Simulation summary

1. Ga2CrMn3 [Amm2, No. 38]: r2SCAN average distance from Cr to its 8 nearest neighbors 2.447 Å